Calculated properties

At the HISS level, self-trapped holes (a peroxide at charge +2) in amorphous In-Ga-Zn oxide (In:Ga:Zn = 10:1:1) (on atoms within a few Å of an O site at the top of the valence band, originally bonded to Zn at 1.91 Å, In at 2.09 Å, In at 2.11 Å, Fermi level at the conduction band minimum, against the perfect film) (remark: a learned potential made the glass; not checked against measurements, and a related check on crystals missed; a single hole may be bound too weakly; one site in one model; a lower form of another sort isn't counted) shows a defect formation energy E^f[X^q] for q = +1 of 1.99 eV.

At the r²SCAN level, a regular Al-O bond near the interface of Al2O3 on As-terminated In0.5Ga0.5As(001) (1.0 Å into the amorphous Al2O3 from interface 1, the upper As-terminated (001) face of In0.5Ga0.5As against Al2O3, total charge 0, reaction: Al-O + H2 → Al-H + H-O) (remark: one path at one site in one model; the bonds that change differ from those named; only H's modes are counted; not checked against measurements) shows a ΔZPE of the forward barrier for H of 0.046 eV, a zero-point energy contribution to the forward reaction barrier for deuterium of 0.033 eV, a zero-point shift of the backward barrier, protium of -0.093 eV, a zero-point shift of the backward barrier, ²H of -0.066 eV, a zero-point vibrational energy (ZPVE) correction to the energy of reaction, with H of 0.139 eV and a reaction ZPE change, products minus reactants, with D of 0.099 eV.

According to HSE, an As_Zn center in B4 zinc oxide (charge +2, spin 1/2, about C3v symmetry, nucleus: Zn with 4 O at 1.93 to 2.09 Å, 3.33 Å from the atom with the most spin, mean of 6 alike) (remark: this charge is never the stable one; the isotropic part lacks core polarization) has an isotropic part of the zinc-67 hyperfine coupling of 6.52 MHz and an axial hyperfine parameter b(⁶⁷Zn) (where A∥ = a + 2b) of 0.64 MHz.

At the transition-state theory on HSE06-D3(BJ)//r2SCAN+rVV10 level, the reaction PhCOOH → C7H5O2* + H* (by O-H scission, opening one of the surface's Si-O bonds; PhCOOH = benzoic acid) on amorphous SiO2 with 4.1 OH/nm² (1.45 nm² cell, gas at 10 Pa) (remark: r2SCAN+rVV10 missed its lab check on sticking probabilities; one patch of a glass that a learned potential made; the slab has a lower form; with estimated vibrations) shows a decadic logarithm of the rate coefficient in s⁻¹ for reaction out of the adsorbed state at 250 °C of 0.9.

According to r2SCAN on r2SCAN+rVV10 geometries, an F atom (bonded to Al of the surface) of adsorbed atomic F on bare, unpassivated (110) NiAl (coverage 1.08 per nm²) has a net Bader charge of the fluorine atom in the ground state of -0.87 e, a Bader charge of F with the core hole (hole charge included) of -0.07 e and a Bader electrons gained by the adsorbate upon core-hole creation (overestimates the charge transfer) of 0.21.

At the GGA-PBEsol level, Al8Mo3 (space group C2/m) (cell with β = 101°) (remark: not checked against measurements) shows a Schottky defect formation energy per formula unit, non-interacting defects of 21.84 eV, a formation energy of a well-separated antisite pair of 3.53 eV, an aluminum vacancy-interstitial pair formation energy, defects far apart of 5.92 eV and a molybdenum vacancy-interstitial pair formation energy, defects far apart of 7.24 eV.

At the ωB97M-V//ωB97X-D3(BJ) level, the gas-phase dissociative electron attachment e⁻ + SnH3(NMe2) → SnH3 + NMe2⁻ (remark: not checked against measurements) shows a thermodynamic threshold energy at 0 K of 2.05 eV.

According to LAK on r2SCAN geometries, an O atom (bonded to 2 In and 2 Zn; 3.79 Å from the defect) at interstitial H (charge -1; as H on metal; nearest metals Zn at 1.7 Å, In at 1.8 Å, Zn at 2.8 Å, In at 2.8 Å and Ga at 2.9 Å) in a-InGaZnO4 (remark: such values missed their lab check; a learned potential made the glass; usually not the lowest form at this charge) has a nuclear quadrupole coupling constant C_Q of ¹⁷O of 3.50 MHz.

At the r²SCAN level, an O atom (bonded to 4 Zn; 3.02 Å from the defect) at an O vacancy holding one H (charge -1; as H on metal; the missing O was bonded to 2 Ga and 1 Zn; nearest metals Ga at 1.7 Å, Zn at 1.8 Å, Ga at 2.5 Å, Zn at 3.1 Å and Zn at 3.3 Å) in amorphous gallium zinc oxide with an atomic Ga:Zn ratio of 1:5 (remark: such values missed their lab check; a learned potential made the glass; metals trap two of the electrons, and in HSE06 such forms are almost never as stable as charge +1) shows a nuclear quadrupole coupling constant C_Q of ¹⁷O of 2.24 MHz and a quadrupolar asymmetry of 0.76.

According to optB88-vdW//r2SCAN+rVV10, WCl5 adsorbed on Ru(0001) (clean surface) (1.01 nm² cell) (remark: not checked against measurements) has a ΔE_ads for the molecularly adsorbed state (negative = stable) of -4.58 eV.

At the transition-state theory on optB88-vdW//r2SCAN+rVV10 level, acetylacetone (enol) adsorbed on amorphous Si3N4 surface with 4.3 NH2 nm⁻² and 4.3 NH nm⁻² (1.16 nm² cell, gas at 10 Pa) (remark: not checked against measurements; one patch of a glass that a learned potential made; the slab has a lower form) shows a log10(θ) at adsorption-desorption equilibrium for the intact molecule, 250 °C, reactions ignored of -6.0.

At the HSE06 on r2SCAN+rVV10 geometries level, (K, Ta) co-doped Ruddlesden-Popper Sr2TiO4 (2 K on Sr sites and 2 Ta on Ti sites per 4 formula units) (lowest arrangement found, stress-free, space group P4mm) (remark: not checked against measurements) shows a computed E_gap of 3.09 eV.